RPBE predicts that Ta substituting for Si at the (113) twin boundary in C54 TiSi2 (1.4 solute atoms per nm², with a the shortest axis and c the longest) (remark: not checked against measurements) has an E_seg (best site, relative to the matching site in bulk TiSi2, negative if bound) of -1.85 eV.